Simulation summary

Calculations on SiAs2Te4 (R-3m) with r2SCAN+rVV10 yield a nearest neighbours (As–Te) of 2.83 Å and a nearest neighbours (Si–Te) of 2.86 Å.
With r2SCAN+rVV10, we obtain for RhS2Br12 (R-3m) a nearest neighbours (S–Br) of 2.26 Å and a nearest neighbours (Rh–Br) of 2.47 Å.
With r²SCAN, we obtain for WO3 (tungsten(VI) oxide) (Pbcm) a nearest neighbours (W–O) of 1.76 Å.
With r²SCAN, we obtain for Ca3Ga2Ge3O12 (calcium gallium germanium garnet) (Ia-3d) a nearest neighbours (Ge–O) of 1.77 Å, a nearest neighbours (Ga–O) of 1.99 Å and a nearest neighbours (Ca–O) of 2.37 Å.